CrHf$_2$N$_5$TiW (Imm2, No. 44)
functional: r²SCAN
calculated bandgap energy: 0.00 eV

magnesium chromium tantalum oxide (MgCr$_2$TaO$_6$) (R3, No. 146)
functional: r²SCAN
remark: doubtful: the run may have ended in a false, metastable or unconverged electronic or spin state
crystal density: 6.531 g/cc
mean distance to the closest neighbouring atom: 1.988 angstrom
unit-cell parameter a: 5.119 angstrom
unit-cell edge length c: 13.62 angstrom
average Cr-site bond length (6 nearest neighbors): 2.023 angstrom

C$_3$Si$_2$ (Imm2, No. 44)
functional: GFN1-xTB (tight binding)
average volume per atom: 10.5 Å3/atom

Pr2Zr2O5S2 (I4/mmm), at 5 GPa
functional: GGA-PBEsol
maximum spin magnetic moment on a single atom: 1.888 μ_B

intermetallic MnPtGa$_2$ (P4/mmm, No. 123)
functional: MS2
remark: not the ground state
magnetic moment: 0.60 μB per atom

lead titanium oxide (PbTi$_3$O$_7$) (P2$_1$/m, No. 11), under uniaxial strain of -1% in the [100] direction
functional: GGA-PBEsol
E(ε) − E(0): 0.714 meV per atom
axial stress under uniaxial loading (tensile positive): -1.800 GPa

C$_{10}$H$_{14}$O$_4$Pt (P-1, No. 2), under biaxial strain of +1% in the (001) plane
functional: r²SCAN+rVV10
effective mass of electrons: 2.68 mₑ

intermetallic Mn$_2$Fe$_3$Pt$_2$Co (Pmm2, No. 25)
functional: PBEsol+DMFT
max. long-lived d moment (PM state): 3.530 μ_B
maximum short-time (τ = 0) d-shell moment: 3.698 μ_B